Simulation summary

Compound & Case & Theory & Remark & ⁶⁹Ga nuclear quadrupole coupling eQV_zz/h [MHz] & ∫(ρ↑ − ρ↓) dV over the atom's Voronoi cell [electrons] \\
\hline
GaN (gallium(III) nitride) & Ti interstitial (Ti_i), charge +1, spin 3/2, about C3v symmetry, nucleus: Ga with 4 N at 1.84 to 2.05 Å and 1 Ti at 2.34 Å, 2.34 Å from the atom with the most spin, mean of 3 alike & PBEsol on HSE06 geometries & the ground state is unsure & -57.1 & 0.063 \\